| Compound | Space group | System | Functional | Remark | Ionization energy [eV] | experimental value |
|---|---|---|---|---|---|---|
| In6Se5S | Cm | sheet, 2 layers | DFT-LDA | - | 5.8 | - |
| tetragonal PtS (101) surface | - | 18.3 Å thick film | DFT (PBEsol) | - | 5.5 | - |
| HfTiO₄ (100) surface | C2/m, #12 | 15.1 Å thick film | DFT-LDA | - | 6.3 | - |
| In₂AlP₂As (010) surface | Cm, #8 | 10.3 Å thick film | PBE0@PBE | - | 6.0 | - |
| Sc₂O₃ (0001) surface | R3̄c, #167 | 4.7 Å thick film | DFT (PBEsol) | - | 4.0 | - |
| zinc-blende GaAs | F-43m | (110) surface, 4.0 Å film | DFT (PBEsol) | - | 5.3 | ionisation energy 5.49 eV ((110) face, photothreshold) |
| CdHgZn₂S₄ (010) surface | Cm, #8 | 7.9 Å thick film | DFT (PBEsol) | - | 6.0 | - |
| monoclinic Ga2S3 | Cc | (010) surface, 6.4 Å film | HSE06@PBE | - | 6.8 | - |
| Janus SnSSe | P3m1, #156 | nanosheet, N = 3 layers | DFT-LDA | doubtful | 6.6 | - |
| SrFCl | P63/mmc | (11-20) surface, 4.1 Å film | DFT (PBEsol) | - | 7.6 | - |
| NaCl-type MgSe (110) surface | - | 11.7 Å thick film | DFT (PBE) | - | 5.0 | - |
| InAs | Pa-3 | (001) surface, 7.5 Å film | DFT (PBE) | doubtful: the cells may differ in a second way, such as a distortion that only some of them made, so their differences needn't come from the stated change | 5.1 | InAs (F-43m): ionisation energy 5.3 eV (photoemission threshold) |